We ran HISS on a defect pair of Sc incorporated on the Hf sublattice and a vacancy on the O sublattice in HfZrO4 (space group No. 7) (O position, neighbour shell 2 Hf + 1 Zr averaging 2.11 Å, spin moment 1 μB at q = -2, 0 μB at q = -3, metastable at q = -2) (remark: the pair isn't bound at some charges; such barriers missed their lab check, and real ones can be far lower) and found that its classical capture barrier from the configuration-coordinate curves (electron capture at charge -2) is 0.06 eV and its Marcus capture barrier (electron capture at charge -2) is 0.03 eV. We ran HISS on a defect pair of a Bi substitutional and interstitial Si in diamond cubic Si (net magnetization 0 μB (q = +1), 1 μB (q = 0), metastable geometry for q = 0) (remark: from an extrapolated curve; such barriers missed their lab check, and real ones can be far lower) and found that its classical capture barrier from the configuration-coordinate curves (electron capture at charge +1) is 0.10 eV. We ran DFT-r2SCAN on a defect pair of P incorporated on the C sublattice and Sc incorporated on the Si sublattice in 4H-SiC (on the quasi-cubic site of C and the quasi-cubic site of Si, net spin 1 μB at charge +1 and 0 μB at charge 0) (remark: such barriers missed their lab check, and real ones can be far lower) and found that its classical capture barrier from the configuration-coordinate curves (hole capture at charge 0) is 0.02 eV and its Marcus capture barrier (hole capture at charge 0) is 0.03 eV. When C on O's site next to La on Hf's site in monoclinic HfO2 (space group P21/c) (on the O site with 3 Hf neighbours at a mean 2.08 Å, net spin 2 μB at charge +1 and 1 μB at charge 0, in a metastable form at charge 0) is calculated with DFT-HSE06 (remark: it has rearranged away from the named sites; one charge is never the lowest (negative U); the host also self-traps holes; such barriers missed their lab check, and real ones can be far lower), the classical capture barrier from the configuration-coordinate curves (hole capture at charge 0) is 0.71 eV and the Marcus capture barrier (hole capture at charge 0) is 0.77 eV.